With r2SCAN+rVV10, we obtain for amorphous 66SiO₂–34MgO (mol%) (remark: a learned potential made the glass) an electronic dielectric constant of 2.39 and a static dielectric constant of 5.97.
Calculations on amorphous As₃₆Ge₅Se₅₉ with r2SCAN+rVV10 (remark: a learned potential made the glass) yield an electronic dielectric constant of 7.72 and a static dielectric constant of 10.1.
Calculations on amorphous Hf₀.₅₃Zr₀.₄₇O₁.₆₃₄N₀.₂₄₄ with r2SCAN+rVV10 (remark: a learned potential made the glass) yield an electronic dielectric constant of 5.02 and a static dielectric constant of 24.7.
With r2SCAN+rVV10, we obtain for amorphous In77Sn17Ga6 oxide (remark: a learned potential made the glass) an electronic dielectric constant of 4.45 and a static dielectric constant of 17.8.